Simulation summary

We ran LAK on r²SCAN geometries on an O atom (bonded to 3 In and 1 Ga; 2.86 Å from the defect) at an O vacancy (charge 0; the missing O was bonded to 2 In and 2 Ga; nearest metals Ga at 1.6 Å, In at 2.1 Å, Ga at 2.2 Å, In at 2.4 Å and Ga at 3.4 Å) in amorphous indium-gallium oxide (2:1 In:Ga) (remark: such values missed their lab check; a learned potential made the glass; the structure isn't a minimum in HSE06) and found that its ¹⁷O QCC (C_Q) is -2.37 MHz.